crystal & theory & remark & standard deviation over sites of the reaction energy per H of filling the vacancy from H2 gas (charge 0 when empty and +1 when filled, Fermi level at the conduction band minimum) [eV] & standard deviation over sites of the reaction energy per H of filling the vacancy from H2 gas (charge +2 when empty and +1 when filled, Fermi level at the conduction band minimum) [eV] \\
\hline
one H substituting for O in amorphous In-Al-Zn oxide (In:Al:Zn = 3:1:2) & HSE06 hybrid DFT & a learned potential made the glass; not checked against measurements & 0.61 & 0.51 \\